compound  case  method  remark  solution energy (taking up wurtzite GaN and giving off wurtzite AlN) [eV per Ga]
free-standing wurtzite (P6_3mc) AlN(0001) slab with 7 cation layers  2×2 cell, with 3 × (OH⁻ added on the positive face and H⁺ added on the negative face), doped with 1 Ga for Al per 33 Å² cell, dopants in the outermost cation layer at the polarization's negative face  one-shot HSE06 on r2SCAN+rVV10 orbitals and geometries  not checked against measurements  -0.052